First-principles data

crystal & system & method & remark & isotopic shift of the harmonic frequency on replacing both ¹¹B atoms of the defect with ¹⁰B [1/cm] \\
\hline
gallium mononitride (GaN) & boron-boron pair (B_Ga–B_Ga), charge +1, C1 symmetry, local vibrational mode: the 9th highest of 13 found about its light atoms, in a phonon gap & r²SCAN & its lab check passed, but had no case like this; further local modes may be missing & 4.0 \\